Simulation summary

Compound  Space group  Theory  Result
NaGaSiS4  No. 63  r2SCAN  me* along c 0.16 m0; electron effective mass along the a axis 1.1 m0; electron effective mass along b 1.2 m0
Na2Li2NpO4  No. 12  r2SCAN shifted to the HSE06 gap  index of refraction at 22° to the a-axis for a wavelength of 589 nm 1.73; refractive index at 589 nm at 59° to the c axis 1.84; n(589 nm, E nearly ⊥ ac) 1.84